Computed values

* Co₂Sb in P4/nmm, (100) surface plane, 5.6 Å thick layer: DFT (LDA) DOS within ~0.2 eV of EF 1.344 states/eV per atom, spin polarization near the Fermi level -53.39 %, largest on-site spin moment 1.353 μB
* TaNbCN in R3m, (11-20) surface, 9.4 Å film: SevenNet-l3i5 (machine-learned potential) surface energy σ 2.20 J m⁻²
* Sc₃GaB₅Al₃N₁₂ in P31m: MACE-MPA-0 (machine-learned potential) highest Γ-point phonon frequency of the simulation cell 993.7 1/cm
* ordered Mg₀.₅Zn₀.₅O in Pmn2₁, neutral Zn vacancy, +0.8% equibiaxial strain in (001) ∥ {0001}_hex, supercell size: 32 atoms: DFT-PBE calculated largest gap near EF 2.046 eV, calculated occupied-unoccupied gap 0.000 eV; vs measured: Mg0.5Zn0.5O (alloy): band gap = 4.5 eV (film, metastable solid solution)
* InGaAl₂P₃As in Cm: DFT-r2SCAN volume 22.2 A^3/atom
* NiSO in R3m, sheet, 2 layers: rev-vdW-DF2 (remark: doubtful) energy of cleavage 0.18 J m⁻²
* ordered CaTe₀.₇₅Se₀.₂₅ in Pm3̄m: DFT-PBEsol longitudinal wave velocity of the polycrystalline aggregate 4.265 km s⁻¹, vt (polycrystal) 2.499 km s⁻¹, Debye temperature (elastic) 265.8 K
* Co₂AsI in P6̄m2, (112̄0) surface plane, 5.4 Å thick layer: DFT-PBE DOS within ~0.2 eV of EF 0.822 states/eV per atom